Computed values

La4PtO7 (C2/m) / r2SCAN (remark: has imaginary modes) / most imaginary phonon frequency -233 cm⁻¹ / maximum phonon frequency 770 cm⁻¹ / highest zone-center longitudinal optical phonon frequency 673 cm⁻¹
trigonal DyAl3Cl12 (P3112) / r2SCAN+rVV10 (remark: without LO-TO splitting) / top zone-centre optical mode 585 cm⁻¹
cubic ordered CoGa0.5Al0.5 (Fm-3m) / r2SCAN / vibrational contribution to the free energy at 50 K 44 meV atom⁻¹ / vibrational contribution to the free energy at 100 K 43 meV atom⁻¹ / vibrational contribution to the free energy at 200 K 32 meV atom⁻¹ / vibrational contribution to the free energy at 298 K 11 meV atom⁻¹ / vibrational contribution to the free energy at 600 K -93 meV atom⁻¹ / vibrational contribution to the free energy at 1000 K -289 meV atom⁻¹
BiCuF6 (R-3) / r2SCAN / computed minimum direct band gap 0.98 eV / computed SOC-corrected band gap 0.92 eV